DFT results

Ti at the Σ7 (321)[-111] symmetric tilt grain boundary in fcc Ir, one solute atom per 0.83 nm² by r2SCAN meta-GGA (remark: not checked against measurements) → ΔE_seg,FS from substitutional bulk Ir, solute in as-cleaved position, negative if bound 0.22 eV